DFT results

According to r2SCAN, Reuss's bound, as under hydrostatic pressure, CuSe3Br (Pmna) has a bulk modulus B$_{0}$ of 16 GPa.
At the r²SCAN level, Mg$_{3}$Al$_{2}$Si$_{3}$O$_{12}$ garnet shows a highest Γ-point phonon frequency including LO-TO splitting of 1070 cm⁻¹.
At the vdW-DF2 level, tungsten tetrachloride oxide (I4) (remark: without LO-TO splitting) shows a top zone-centre optical mode of 774 cm⁻¹.
When NaI (Fm-3m) is measured, the C44 is 7.33 GPa (single crystal, 300 K). At the SCAN level, NaI (Fm-3m) shows a C$_{33}$ of 36.2 GPa, a C$_{44}$ of 7.7 GPa and a C$_{66}$ of 7.7 GPa.
According to r2SCANh, Cs2CuNbSe4 (Fddd) has a theoretical VBM–CBM gap of 2.53 eV.
According to r²SCAN, iron(II) sulphate (Pnma) (remark: in its own antiferromagnetic order) has a net magnetization of 0.00 μB per atom.
According to r2SCAN+rVV10, (NH$_{4}$)$_{6}$Sb$_{4}$(SO$_{4}$)$_{3}$F$_{12}$ (P3) has a crystal cohesive energy of 3.81 eV per atom.
At the r2SCAN+U+rVV10 level, scacchite (MnCl2) (R-3m) shows an atomic volume of 22.9 Å3/atom.
According to PBE0, O'3-sodium nickel dioxide has a C$_{33}$ of 223 GPa, a C$_{44}$ of 68.6 GPa and a C$_{66}$ of 95.4 GPa.
According to rev-vdW-DF2, CoBr2 (P-3m1) has an atomic volume of 23.6 Å3/atom.
According to HSE06+D3, double perovskite Ba2MgWO6 (Fm-3m) has a theoretical smallest valence-to-conduction band separation at the same k-point of 4.51 eV.
At the HSE level, Cs$_{2}$ZnGe$_{3}$S$_{8}$ (P2$_{1}$/c) (remark: it relaxed far from the starting structure) shows an E$_{form}$ of -0.83 eV per atom.